First-principles data

With DFT-r2SCAN, we obtain for substitutional Ca on the C site (Ca_C) in 3C-silicon carbide (F-43m) (charge state +3, 1 unpaired electron, off-center Ca) a Ca displacement from the ideal lattice site of 0.96 Å.